Simulation summary

- Zn2HgS2Te [P3m1, trigonal], lattice fixed to that of Cd2HgS2Te: GGA-PBEsol mean distance to the nearest neighbour 2.541 Å, mean distance from the Zn site to its 4 nearest neighbours 2.567 Å
- La2YAlO6 [P4/mmm, tetragonal], lattice fixed to that of La2ScAlO6: GGA-PBE mean distance to the nearest neighbour 2.062 Å, mean distance from the Y site to its 6 nearest neighbours 2.040 Å
- La2FeAlO6 [R-3], +2.4% uniaxial strain along [1-100], other dimensions held: GGA-PBEsol (remark: doubtful: the cells may be in different spin or electronic states, so their differences needn't come from the stated change) mean distance to the nearest neighbour 2.026 Å, shortest distance from O to its first shell of neighbours 1.907 Å, longest distance from O to its first shell of neighbours 2.039 Å
- ZrVSi2 [Pmmm, orthorhombic], lattice fixed to that of ZrHfSi2: GGA-PBEsol mean distance to the nearest neighbour 2.721 Å, mean distance from the V site to its 12 nearest neighbours 2.923 Å
- SrBaHfTiO6 [P4/mmm, tetragonal], lattice fixed to that of SrBaHfZrO6: r²SCAN mean distance to the nearest neighbour 2.213 Å, mean distance from the Ti site to its 6 nearest neighbours 2.053 Å
- PbSi2Ge3 [P3m1], +2.25% biaxial strain in the (0001) plane, other dimensions held: GGA-PBE mean distance to the nearest neighbour 2.506 Å, shortest distance from Si to its first shell of neighbours 2.433 Å, longest distance from Si to its first shell of neighbours 2.550 Å
- SnGeTe4, sheet: GGA-PBEsol mean distance to the nearest neighbour 2.823 Å, height between the outermost atoms 3.556 Å, lattice constant a 3.888 Å, lattice constant b 6.818 Å, mean distance from the Te site to its 3 nearest neighbours 2.857 Å
- TiSiC2 [P3m1], on the lattice of HfSiC2: GGA-PBEsol mean distance to the nearest neighbour 2.008 Å, mean distance from the Ti site to its 4 nearest neighbours 2.081 Å
- orthorhombic perovskite cadmium hafnate: GGA-PBEsol (remark: doubtful) mean distance to the nearest neighbour 2.118 Å, lattice constant b 7.967 Å, mean distance from the Hf site to its 6 nearest neighbours 2.088 Å
- ZnP2O6 [C2/c], +6.75% shear strain between [001] and [010]: GGA-PBE mean distance to the nearest neighbour 1.583 Å, shortest distance from P to its first shell of neighbours 1.492 Å, longest distance from P to its first shell of neighbours 1.618 Å
- GaSbSeTe2, 2D sheet: GGA-PBEsol mean distance to the nearest neighbour 2.806 Å, height between the outermost atoms 6.888 Å, lattice constant a 3.946 Å, lattice constant b 7.029 Å, mean distance from the Ga site to its 6 nearest neighbours 2.807 Å
- HfZr3O8 [Amm2], +3% biaxial strain in the (001) plane, other dimensions held: GGA-PBEsol mean distance to the nearest neighbour 2.095 Å, shortest distance from O to its first shell of neighbours 2.084 Å, longest distance from O to its first shell of neighbours 2.685 Å
- Fe3Co3PtNi5 [Pm, monoclinic], +2.4% strain along the [001] axis, no transverse cell relaxation: GGA-PBEsol mean distance to the nearest neighbour 2.455 Å, shortest distance from Co to its first shell of neighbours 2.397 Å, longest distance from Co to its first shell of neighbours 2.714 Å
- Pb4SnS3Te2 [I4mm, tetragonal], biaxially strained by +3% in the (001) plane, cell otherwise fixed: LDA mean distance to the nearest neighbour 2.903 Å, shortest distance from Pb to its first shell of neighbours 2.840 Å, longest distance from Pb to its first shell of neighbours 3.371 Å
- Ga4SbAs3 [P-43m, cubic], lattice fixed to that of In4SbAs3: GGA-PBEsol mean distance to the nearest neighbour 2.673 Å, mean distance from the Ga site to its 4 nearest neighbours 2.686 Å
- Pb3ZrTi2O9 [Pm, monoclinic], +1.6% strain along the [001] axis, no transverse cell relaxation: GGA-PBEsol mean distance to the nearest neighbour 2.022 Å, shortest distance from Ti to its first shell of neighbours 1.747 Å, longest distance from Ti to its first shell of neighbours 2.262 Å
- Ni4SiGe3 [Pm], +2.4% shear strain between [001] and [010]: r²SCAN mean distance to the nearest neighbour 2.310 Å, shortest distance from Ge to its first shell of neighbours 2.319 Å, longest distance from Ge to its first shell of neighbours 2.835 Å
- In6AlP4As3 [R3m, rhombohedral], +1% strain along the [0001] axis, no transverse cell relaxation: GGA-PBEsol mean distance to the nearest neighbour 2.540 Å, shortest distance from Al to its first shell of neighbours 2.373 Å, longest distance from Al to its first shell of neighbours 2.501 Å
- B32 lithium aluminide, +3% strain along the [001] axis, no transverse cell relaxation: GGA-PBE mean distance to the nearest neighbour 2.780 Å, shortest distance from Li to its first shell of neighbours 2.780 Å, longest distance from Li to its first shell of neighbours 2.780 Å
- Ti2SeTe3 [P3m1], on the lattice of Mo2SeTe3: rev-vdW-DF2 mean distance to the nearest neighbour 2.681 Å, mean distance from the Ti site to its 6 nearest neighbours 2.704 Å
- WC-type molybdenum mononitride, biaxially strained by +3% in the (0001) plane, cell otherwise fixed: GGA-PBEsol mean distance to the nearest neighbour 2.205 Å, shortest distance from N to its first shell of neighbours 2.205 Å, longest distance from N to its first shell of neighbours 2.205 Å
- TiTaN [Cmmm, orthorhombic], lattice fixed to that of TiMoN: GGA-PBE mean distance to the nearest neighbour 2.055 Å, mean distance from the Ta site to its 3 nearest neighbours 2.105 Å
- ScN (scandium nitride) [Fm-3m, cubic], lattice fixed to that of InN: GGA-PBEsol mean distance to the nearest neighbour 2.320 Å, mean distance from the Sc site to its 6 nearest neighbours 2.320 Å
- Co5Cu3 [Fmm2], -1.5% biaxial strain in the (010) plane, other dimensions held: GGA-PBEsol mean distance to the nearest neighbour 2.424 Å, shortest distance from Cu to its first shell of neighbours 2.416 Å, longest distance from Cu to its first shell of neighbours 2.501 Å